Computed values

When the reaction SiH4* + Br* → SiH3* + HBr* on Si-terminated Mo3Si(110) precovered with 7.4 Br per nm² (1.35 nm² cell) is calculated with harmonic transition-state theory on optB88-vdW//rev-vdW-DF2 (remark: the same calculation in rev-vdW-DF2 missed its lab check on clean surfaces' barriers; the layer rearranges into a higher form than its reference, and a lower one may exist; an adsorbed state may be short-lived; the barrier may be too high, as the path starts above the reactants' lowest state; only an estimate, as no saddle converged), the base-10 logarithm of the per-site reverse rate constant in s⁻¹ at 300 °C and unit coverages is -14.0.

When the gas-phase protolysis SiCl(NH2)3 + NH3 → Si(NH2)4 + HCl is calculated with PBE0-D3(BJ)//ωB97X-D3(BJ), the enthalpy of reaction at 298 K is 44.3 kJ/mol.

We ran r²SCAN+rVV10 with PBEsol's Born charges and ε∞ on perovskite BaZrO3 with 2 substitutional Nb_Zr and 1 V_Ba in 8 formula units (lowest-energy arrangement found, stress-free, space group R-3m, pseudocubic axes with a ≤ b ≤ c, single domain at 0 K, clamped strain) (remark: not checked against measurements) and found that its effective dielectric constant along the c axis over a ±1 MV/cm field range is 73.0, its c-axis induced polarization at E = 1 MV/cm is 6.38 μC cm⁻² and its stored energy density at 1 MV/cm along the c axis is 3.04 J/cm³.

When a defect pair of a fluorine-for-oxygen substitution and a niobium-for-hafnium substitution (F_O–Nb_Hf) in monoclinic hafnium dioxide [P21/c] (charge 0, spin 1, on the O site with 3 Hf at a mean 2.08 Å, about C1 symmetry, nucleus: Nb with 6 O at 2.09 to 2.27 Å and 1 F at 2.22 Å, part of the defect and with the most spin) is calculated with PBEsol on HSE06 geometries (remark: transition-metal guests' couplings missed their lab check; the orbital term is left out, and may be large), the dipolar ⁹³Nb hyperfine coupling T (A∥ = A_iso + 2T) is -25.0 MHz.

We ran PBEsol on Ru36W54N10 as a non-crystalline solid (formed by rapid cooling of the melt) (remark: a learned potential made the glass) and found that its density d is 16.1 g/cm3.

We ran r²SCAN+rVV10 on a 5-atom gold cluster supported on β-Si3N4(10-10) bearing 4.5 NH2 and 4.5 NH per square nanometre (lowest total energy among the structures sampled, no cluster-surface reaction) (remark: this method missed its lab check; may include a change of the surface itself) and found that its cluster binding energy per atom vs. separated adatoms on the surface (positive = bound) is 1.25 eV and its adatom detachment energy (one atom, final state an isolated adatom) is 0.84 eV.

When a suspended (111)-oriented film, 1.19 nm in thickness, of Au (gold) [Fm-3m] (5-atomic-layer slab, ordered H adsorption on the top side at a coverage of 6.8 × 10¹⁴ atoms/cm², conduction along [1-21] at 300 K) is calculated with RPBE on rescaled r²SCAN geometries (remark: not checked against measurements), the ballistic conductance per unit width at E − E_F = -0.2 eV is 10.6 G₀/nm, the ballistic conductance per unit width at E − E_F = -0.1 eV is 10.8 G₀/nm, the ballistic conductance per unit width at E − E_F = +0.1 eV is 10.1 G₀/nm and the ballistic conductance per unit width at E − E_F = +0.2 eV is 10.3 G₀/nm.

We ran PBEsol on rescaled r²SCAN geometries on S bound to the Zr vacancy in ZrN (zirconium mononitride) [Fm-3m] (sulfur with 1 N in its first coordination shell) (remark: not checked against measurements; the lowest interstitial has a host atom off its site, which may take a high barrier to reach; in the undisturbed crystal it would dissolve less, bind to vacancies much more strongly and perhaps move faster; the small cell strains the interstitial, raising its energy) and found that its binding energy of interstitial sulfur to the vacancy excluding ZPE (positive for attraction) is 2.48 eV and its trapping energy of interstitial sulfur at the vacancy (positive if trapping is favourable, including r2SCAN zero-point energy) is 2.50 eV.

We ran r2SCAN on antipolar orthorhombic (Pbca) Hf0.5Zr0.5O2 doped with 6.25 cat.% Ca, charge-compensated by oxygen vacancies on 3.12% of the O sites (on a (111) polar-phase template at +2% epitaxial strain, in its own energetically favored orientation, one Hf15Zr15Ca2O62 quasirandom configuration) (remark: not checked against measurements) and found that its shortest pseudocubic lattice parameter is 5.080 Å, its length of the middle pseudocubic axis is 5.156 Å and its largest of the three pseudocubic cell lengths is 5.309 Å.

We ran rev-vdW-DF2 on r²SCAN+rVV10 geometries on one He atom in Y2O3 with an amorphous structure (at one cell's bottleneck, in a ring of 3 Y and 3 O atoms, centred 1.93 Å from the nearest atom of the undisturbed glass, closest contact He to O 2.12 Å) (remark: not checked against measurements; a learned potential made the glass) and found that its activation energy of permeability (peak of the lowest-barrier path across the glass, gas-phase reference) is 1.48 eV and its energy barrier for diffusion along the easiest path through the glass (highest point minus lowest-energy site) is 1.16 eV.

When an O atom (bonded to 3 In and 1 Ga; 2.65 Å from the defect) at an O vacancy holding two H (charge +2; as one H on metal and a hydroxyl; the missing O was bonded to 3 In and 1 Ga; nearest metals In at 2.1 Å, In at 2.2 Å, Ga at 2.4 Å, In at 2.4 Å and Ga at 3.7 Å) in amorphous oxide with a metal composition of In:Ga:Zn = 3:2:1 is calculated with r2SCAN (remark: not checked against measurements; a learned potential made the glass; without the cell's charged background, about 0.2 eV higher per unit of positive charge; with the core hole its sign may differ), the initial-state contribution to the O 1s binding energy shift from the average over O atoms in the defect-free film is 0.13 eV and the initial-state O 1s core-level binding energy shift relative to the same atom in the defect-free structure is 0.20 eV.

When an O atom (neighbours Ga at 1.77 Å (which has 4 O), Zn at 1.89 Å (3 O), Zn at 1.97 Å (4 O); 2.94 Å from the defect) at an O vacancy (charge +2; the missing O was bonded to 3 Ga; nearest metals Ga at 2.3 Å, Ga at 2.3 Å, Ga at 2.9 Å, Zn at 3.0 Å and Ga at 3.0 Å) in amorphous In-Ga-Zn oxide (In:Ga:Zn = 1:4:1) is calculated with HSE06 on r²SCAN geometries (remark: such values missed their lab check; a learned potential made the glass; includes a lasting rearrangement of the glass), the ¹⁷O quadrupole coupling constant (C_Q) is 4.98 MHz and the η (EFG) is 0.73.

We ran PBEsol on the band of the antisymmetric C-H stretch of CH2 bonded to two C (one mode per cell) at the reacting site before the step O-Ru(EtCp)* + N2H4 → O-Ru(NHNH2)* + EtCpH (earlier: Ru(EtCp)(dmpd) binds at O-H and loses dmpd as Hdmpd; dmpd = 2,4-dimethylpentadienyl) on SiO2(101) (α-cristobalite, 4.9 single silanols/nm²) (1.6 nm² per periodic cell) (remark: another conformer than in r2SCAN+rVV10) and found that its average bond length for the stretching mode is 1.107 Å.

When the 48 Zn atoms in amorphous In-Ga-Zn oxide (In:Ga:Zn = 1:1:4) (defect-free, quenched sample 6) is calculated with HSE06 on r²SCAN geometries (remark: such values missed their lab check; a learned potential made the glass), the average absolute nuclear quadrupole coupling constant C_Q of ⁶⁷Zn across all sites is 19.6 MHz, the average magnitude of C_Q(⁶⁷Zn) for the 43 Zn atoms bonded to 4 O is 19.8 MHz and the average magnitude of C_Q(⁶⁷Zn) for the 5 Zn atoms bonded to 5 O is 18.3 MHz.

When a ruthenium-for-titanium substitution (Ru_Ti) in tetragonal strontium titanium oxide [I4/mcm] (spin-polarized, total moment 1 μB at charge state -1 and 0 μB at charge state -2) is calculated with HISS (remark: the carrier changes its orbital on the way; depends on the cell's size; may include a distortion of the host itself; such barriers missed their lab check, and real ones can be far lower), the classical electron capture barrier at charge -1 from the configuration coordinate diagram is 0.00 eV, the activation barrier for capture of an electron at charge -1, Marcus model is 0.00 eV and the hole capture barrier from Marcus theory (initial charge state -2) is 2.28 eV.

We ran RPBE//rev-vdW-DF2 on H abstraction from (CH3)3CNH2* forming CH3C(CH2)(CH3)NH2* and H* on Mo(110) functionalized with 2.3 acac per nm² (1.75 nm² cell, acac: acetylacetonate) (remark: the layer has a lower arrangement that the search missed; any barrier to entering the layer is left out) and found that its transition-state energy relative to the gas-phase reactant is 1.76 eV.